We ran DFT (LDA) on BaPdO3 (#194) (remark: doubtful) and found that its directionally averaged hole effective mass (harmonic mean) is 2.739 m₀.
When MgGaAsO (Pca21) is calculated with DFT (r2SCAN), the calculated band gap is 1.43 eV.
When KBC (#187) is calculated with DFT (LDA), the E_f is 0.13 eV atom⁻¹.
When Ti3TaC (#221) is calculated with LDA (VWN)+SOC, the calculated band gap is 0.00 eV.